First-principles data

Crystal; Symmetry; Method; Maximum polar-mode LO frequency ωLO [cm-1]
Bi₂Sn₂Te₅; P-3m1; r²SCAN and r²SCAN+rVV10; 141
perovskite gadolinium indate; -; r²SCAN and HSE06; 648